* *CH3CH2CH2CH → *CH3CH2CH2C + *H on NbSi2(10-12) (Si-terminated): RPBE//rev-vdW-DF2 forward activation barrier from the adsorbed reactant 0.63 eV
* dissociation of adsorbed SiCl2N(CH3)2 into SiClN(CH3)2* and Cl* on Si-terminated t-MoSi2(112) (tetragonal): rev-vdW-DF2 (remark: this method missed its lab check) forward activation barrier from the adsorbed reactant 0.21 eV